Computed values

We ran RPBE at r2SCAN's lattice on a complex of a C self-interstitial and substitutional Mg on the Si site in 4H-carborundum in P6$_{3}$mc (4H structure, charge state 0, defect point group C1) (remark: the structure may be metastable in r2SCAN) and found that its length of the defect's C-C bond is 1.253 Å.